Simulation summary

## non-crystalline In–Ga–Zn oxide with [In]:[Ga]:[Zn] = 1:3:2, In atom (bonded to 5 O at 2.05 to 2.32 Å), defect-free, quenched sample 5
r2SCAN with semicore states results
remark: such values missed their lab check, which had only other elements; a learned potential made the glass
quadrupole coupling C_Q of ¹¹⁵In: 269 MHz

## a-InGaZnO4 model prepared by cooling at 270 K/ps, In atom (bonded to 6 O; 2.65 Å from the defect) at interstitial H (charge -1; as a hydroxyl; nearest metals Ga at 2.2 Å, In at 2.6 Å, In at 2.6 Å, Zn at 2.9 Å and In at 3.4 Å)
HSE06 on r2SCAN geometries results
remark: such values missed their lab check, which had only other elements; a learned potential made the glass; it may ionize in a larger cell; metals trap two of the electrons, and in HSE06 such forms are almost never as stable as charge +1
quadrupole coupling C_Q of ¹¹⁵In: 176 MHz